Calculated properties

According to HSE06, a Pt substitutional on In in zincblende indium phosphide (lowest-energy structure taken separately for each charge) (remark: the spin is unsure) has a (+1/0) charge transition level above the VBM at -1.5% hydrostatic volume change of 0.280 eV, a (+1/0) charge transition level above the VBM at +1.5% hydrostatic volume change of 0.287 eV, an Ev-referenced +1/0 charge-state transition energy at -2% biaxial strain in the (001) plane, most favourable orientation of 0.281 eV, an Ev-referenced +1/0 charge-state transition energy at +2% biaxial strain in the (001) plane, most favourable orientation of 0.291 eV, a thermodynamic transition level (+1/0) relative to the valence band maximum, uniaxial stress along [110] giving -1% strain, energetically preferred orientation of 0.261 eV and a thermodynamic transition level (+1/0) relative to the valence band maximum, uniaxial stress along [110] giving +1% strain, energetically preferred orientation of 0.285 eV. At the r2SCAN on HSE06 geometries level, a defect pair of an O-site vacancy and an Al substitutional on Zr in monoclinic zirconia (charge 0, spin 1/2, on the O site with 3 Zr at a mean 2.09 Å, about C1 symmetry, nucleus: O with 1 Al at 1.85 Å and 2 Zr at 2.05 to 2.17 Å, 4.1 Å from the atom with the most spin) (remark: in a test radical the isotropic part was over 25% off the all-electron value) shows a ¹⁷O hyperfine coupling (Axx + Ayy + Azz)/3 of -8.71 MHz and an axial component of the ¹⁷O hyperfine tensor, (A∥ − A_iso)/2 of -1.33 MHz. At the LAK on r2SCAN geometries level, an O atom (bonded to 4 Zn; 2.71 Å from the defect) at an O vacancy holding one H (charge +1; as H on metal; the missing O was bonded to 1 Ga and 3 Zn; nearest metals Zn at 1.8 Å, Zn at 1.8 Å, Zn at 2.7 Å, Zn at 2.9 Å and Ga at 2.9 Å) in amorphous In-Ga-Zn-O (In:Ga:Zn = 1:3:6) (remark: such values missed their lab check; a learned potential made the glass; includes a lasting rearrangement of the glass; the sign means little, as η is near 1) shows a C_Q(¹⁷O) of 2.50 MHz. According to harmonic transition-state theory on optB88-vdW//rev-vdW-DF2, the formation of CCCHCC* and H* from CHCCHCC* on the Al/Co-terminated CoAl(110) slab with O preadsorbed at an areal density of 4.4 nm⁻² (0.91 nm² surface supercell) (remark: the same calculation in rev-vdW-DF2 missed its lab check on clean surfaces' barriers; the layer rearranges into a lower form than its reference; counts from the reactant's rearranged layer) has a base-10 logarithm of the forward reaction rate constant in s⁻¹ at 200 °C of 7.1, a base-10 logarithm of the forward reaction rate constant in s⁻¹ at 300 °C of 8.2, a base-10 logarithm of the forward reaction rate constant in s⁻¹ at 400 °C of 9.0 and a log10(k_rev/s⁻¹) at 300 °C, per site at unit coverages of 4.7. At the r2SCAN+rVV10 level, the short-circuited Al/PbTiO3/Al heterostructure (tetragonal P4mm film, all layers (001)-oriented) (film 16 cation planes thick, bottom/top terminal layers TiO2/PbO, fcc Al electrodes adopting the film's in-plane lattice parameter, abrupt, single-domain, polarization directed toward the upper interface, layer count begins at the interface the polarization points away from) (remark: not checked against measurements) shows a DOS at the Fermi level in cation layer 7 of 0.039 per eV per cation, a DOS at the Fermi level in cation layer 8 of 0.00014 per eV per cation, a DOS at the Fermi level in cation layer 9 of 0.0079 per eV per cation, a DOS at the Fermi level in cation layer 10 of 3e-05 per eV per cation, a DOS at the Fermi level in cation layer 11 of 0.0013 per eV per cation and a DOS at the Fermi level in cation layer 12 of 0.00019 per eV per cation. At the PBE0-D3(BJ)/SMD//B3LYP-D4 with 12 explicit outer waters level, [TiCl(OH)4(H2O)]⁻ + e⁻ ⇌ [TiCl(OH)4(H2O)]²⁻ (aq) (remark: the method's mean absolute error on like measurements is 0.19 V) shows a standard electrode potential vs SHE of -0.80 V. According to PBEsol ΔSCF on r2SCAN+rVV10 geometries, a Zr atom (in C8H26N4Zr; bonded to 4 N, and to O of the surface) of reacted Zr(NMe2)4 (turned into C8H26N4Zr (with H2 from the slab, on O)) on hydroxylated monoclinic HfO2(-111), with 2.3 terminal OH, 2.3 bridging OH and 2.3 H2O per nm² (coverage 0.76 per nm²) (remark: not checked against measurements; other products may be lower; less sure for a transition metal in a compound) has a core-level binding-energy shift of Zr 3d5/2 with respect to Zr bonded to 4 N in Zr(NMe2)4 vapor of 1.12 eV. According to HSE06, Ga on Si's site near the interface of SiO2 on the polar faces of Al0.25Ga0.75N (1.2 Å into the amorphous SiO2 from interface 2, the N face, (000-1), of Al0.25Ga0.75N against SiO2, at a site bonded to 1 N + 3 O) (remark: one site in one model) has a total spin moment in charge state -1 of 0.00 Bohr magnetons, a nearest-neighbor distance of the Ga atom, to O, charge state -1 of 1.753 angstrom and an IAO charge on the gallium atom (q = -1) of 1.11 e. According to PBEsol on HSE06 geometries, a defect pair of an O-site vacancy and a Li substitutional on Ga in beta-gallium oxide (charge +2, spin 1, on the Ga site with 4 O at a mean 1.84 Å and the O site with 3 Ga at a mean 1.91 Å, about Cs symmetry, nucleus: Ga with 4 O at 1.82 to 1.86 Å, 3.3 Å from the atom with the most spin) has an e²qQ/h for ⁶⁹Ga of -19.2 MHz and an integrated spin magnetization in the atom's Voronoi volume of -0.002 electrons. According to r²SCAN, helium trapped by the aluminum vacancy in AlMo3 (Pm-3n) (He adjacent to 12 Mo) has a QTAIM atomic charge q(He) of -0.13 e and a QTAIM atomic basin volume of He of 5.1 Å^3. At the r2SCAN+rVV10//rev-vdW-DF2 level, Al(N(CH3)2)3 adsorbed on Al-terminated θ-CuAl2(001) precovered with 3.8 N(CH3)2 per nm² (1.83 nm² surface supercell) (remark: the same calculation in rev-vdW-DF2 missed its lab check on clean surfaces; the surface itself rearranges; the layer rearranges into a higher form than its reference, and a lower one may exist) shows an adsorption energy, with more negative values meaning stronger binding of -0.74 eV and a change in adsorption energy relative to the clean surface (positive = weaker binding) of 2.18 eV. At the GGA-PBEsol level, the band of the symmetric C-H stretch of CH3 bonded to Si (3 modes per cell) at the reacting site before the step O-SiMe3* + Sn(NMe2)4 → O-Sn(NMe2)3* + SiMe3(NMe2) (earlier: SiMe3(NMe2) binds at O-H and loses NMe2 as HNMe2) on α-cristobalite SiO2(101) slab bearing 4.9 single silanols (≡Si-OH) per square nanometer of surface (1.6 nm² supercell) (remark: such values missed their lab check in r2SCAN+rVV10) shows an intensity-weighted average harmonic wavenumber of 2945 cm⁻¹. According to r2SCAN+rVV10, zinc blende GaN with Ca on 4.17% of the cation sites and Ge on 4.17% of the cation sites (stress-free, one quasi-random Ga44Ca2Ge2N48 cell) has an ECN(Ga) of 4.0, a mean bond length around Ga of 1.947 angstrom, an ECN(Ge) of 4.0, a mean bond length around Ge of 1.881 angstrom, an ECN(Ca) of 4.0 and a mean bond length around Ca of 2.216 angstrom. According to LC-ωPBE-D3(BJ)/SMD//B3LYP-D4, the aqueous cleavage of the Si-O bond of Si(CH3)2(OH)-OSi(OH)3 (a cluster model of a low-k organosilicate) by H2PO4⁻ (3 further explicit waters, etchant at 1 mol/L, associative path) (remark: this method missed its lab check; in ωB97M-V/SMD it lies below a neighboring minimum, so is no barrier from that side) has a relative Gibbs energy of TS1 (Si-O bond forming and H transfer, 25 °C, separated reactants taken as zero) of 80.4 kJ mol⁻¹. According to r2SCAN+rVV10, the band of the antisymmetric N-C stretch of CH3 bonded to N (mixed with the rock of CH3 bonded to N; one mode per cell) at the reacting site after the step SiMe3(NMe2) → SiMe3* + NMe2* on bare Mo(110) surface (1.1 nm² supercell) (remark: such values missed their lab check in r2SCAN+rVV10; the product may have lower forms) has an ω_harm of 1107 cm⁻¹. According to r²SCAN, a Hf substitutional on Ni in trinickel silicide (Pm-3m) (Δμi ≤ 0 and vacancy E_f ≥ 0 as the only bounds on the rich limits, no limits from other compounds) (remark: not checked against measurements) has a defect formation energy of dissolved Hf, Ni-rich chemical potentials, bulk Hf reference of 0.78 eV and a defect formation energy of dissolved Hf, Si-rich chemical potentials, bulk Hf reference of 0.20 eV. According to r²SCAN, a defect pair of a Ge substitutional on La and a Ge substitutional on La in A-type lanthanum oxide (charge state 0) has a Bader partial charge q on one oxygen atom lying 0.9 Å from the defect center of -1.35 e, a Bader partial charge q on one oxygen atom lying 2.1 Å from the defect center of -1.33 e, an average Bader charge of 2 O atoms 2.4 Å from the defect center of -1.37 e, an average Bader charge of 2 O atoms 2.9 Å from the defect center of -1.35 e, an average Bader charge of 2 La atoms 3.3 Å from the defect center of 2.10 e and an average Bader charge of 2 O atoms 3.6 Å from the defect center of -1.40 e. At the r²SCAN level, a Ga atom (bonded to 4 O; 3.99 Å from the defect) at an O vacancy holding two H (charge +2; as one H on metal and a hydroxyl; the missing O was bonded to 4 In; nearest metals In at 2.1 Å, In at 2.3 Å, In at 2.5 Å, In at 2.6 Å and Ga at 3.3 Å) in amorphous In-Ga-Zn-O (In:Ga:Zn = 4:1:1) (remark: such values missed their lab check; a learned potential made the glass) shows a C_Q (e²qQ/h) of ⁷¹Ga of -7.0 MHz and an electric field gradient asymmetry parameter of 0.86. According to G0W0@ωB97X-D3(BJ)//ωB97X-D3(BJ), gaseous RhCp(CO)(py) (name: carbonyl(cyclopentadienyl)(pyridine)rhodium) (remark: not checked against measurements) has an ionization energy of occupied level 19, counted from the highest, degenerate levels grouped of 17.1 eV, an ionization energy of occupied level 20, counted from the highest, degenerate levels grouped of 17.5 eV, an ionization energy of occupied level 21, counted from the highest, degenerate levels grouped of 17.5 eV, an ionization energy of occupied level 22, counted from the highest, degenerate levels grouped of 17.6 eV, an ionization energy of occupied level 23, counted from the highest, degenerate levels grouped of 18.4 eV and an ionization energy of occupied level 24, counted from the highest, degenerate levels grouped of 21.1 eV. At the LAK on r2SCAN geometries level, an O atom (of a hydroxyl; neighbours In at 2.13 Å (which has 6 O), In at 2.29 Å (6 O), In at 2.31 Å (5 O); H at 0.989 Å; 0.99 Å from the defect) at interstitial H (charge +1; as a hydroxyl; nearest metals In at 2.3 Å, In at 2.6 Å, In at 2.7 Å, In at 2.7 Å and Ga at 3.0 Å) in amorphous In-Ga oxide (In:Ga = 2:1) (remark: such values missed their lab check; a learned potential made the glass; the sign means little, as η is near 1) shows a C_Q(¹⁷O) of -4.57 MHz and an electric field gradient asymmetry parameter of 0.82. According to LAK on r2SCAN geometries, a Ga atom (bonded to 5 O; 2.75 Å from the defect) at interstitial H (charge +1; as a hydroxyl; nearest metals Ga at 2.4 Å, Zn at 2.5 Å, Zn at 2.5 Å, Ga at 2.6 Å and Ga at 2.8 Å) in amorphous GaZnO_x (Ga/Zn = 5/1) (remark: such values missed their lab check; a learned potential made the glass) has a C_Q (e²qQ/h) of ⁷¹Ga of 23.6 MHz. At the PBEsol on rescaled r2SCAN geometries level, a free-standing 0.79 nm diameter [0001] nanowire of Ta2N (P-3m1) (18 atoms per repeat, as Ta12N6) shows a N(EF) of 0.564 states/(eV atom). At the r²SCAN level, a free-standing (001) nanofilm (thickness 0.57 nm) of tantalum phosphide (I4_1md) (4 atomic layers thick, inequivalent surfaces, Ta-terminated top covered by an ordered hydrogen overlayer at 9 atoms nm⁻²) (remark: this method missed its lab check on elements' work functions; the relaxation wasn't fully converged; magnetic here, unlike the bulk, perhaps spuriously) shows an average work function of the top and bottom surfaces of 5.34 eV. According to optB88-vdW//rev-vdW-DF2, 1,3-CHD on Rh(111) with 7.9 preadsorbed CO per nm² (1.01 nm² cell, chd: 1,3-cyclohexadiene) (remark: the same calculation in rev-vdW-DF2 missed its lab check on clean surfaces) has an adsorption energy, with more negative values meaning stronger binding of -1.70 eV and a change in adsorption energy relative to the clean surface (positive = weaker binding) of 0.61 eV.